Calculated properties

Task: estimate the PBE+U result for Ag12RhGd (Fm-3c, cubic).
Answer: calculated gap between occupied and unoccupied bands at the sampled k-points (may overestimate the band gap, reported as 0 below 0.1 eV) 0.00 eV

Q: What does PBE+U give for Ir2EuB2 (Fddd, orthorhombic)?
A: The calculated gap between occupied and unoccupied bands at the sampled k-points (may overestimate the band gap, reported as 0 below 0.1 eV) is 0.00 eV.

Q: What does PBE+U give for V2BaO4 (Pca2_1, orthorhombic)?
A: The calculated gap between occupied and unoccupied bands at the sampled k-points (may overestimate the band gap, reported as 0 below 0.1 eV) is 1.44 eV.

Q: What does PBE+U give for MnIrSr3O7 (I4mm, tetragonal)?
A: The calculated gap between occupied and unoccupied bands at the sampled k-points (may overestimate the band gap, reported as 0 below 0.1 eV) is 0.00 eV.

Q: What does PBE+U give for V2Rb6O7 (P2_1/c, monoclinic)?
A: The calculated gap between occupied and unoccupied bands at the sampled k-points (may overestimate the band gap, reported as 0 below 0.1 eV) is 1.27 eV.

Q: What does DFT-r2SCAN give for Ti2Co2O7 (Fdd2, orthorhombic)?
A: The calculated gap between occupied and unoccupied bands at the sampled k-points (may overestimate the band gap, reported as 0 below 0.1 eV) is 0.94 eV.

Task: estimate the DFT-r2SCAN result for Al2V2Cs2O7 (Cm, monoclinic).
Answer: calculated gap between occupied and unoccupied bands at the sampled k-points (may overestimate the band gap, reported as 0 below 0.1 eV) 1.06 eV

Task: estimate the PBE+U result for CrCdF5 (C2/c, monoclinic).
Answer: calculated gap between occupied and unoccupied bands at the sampled k-points (may overestimate the band gap, reported as 0 below 0.1 eV) 3.44 eV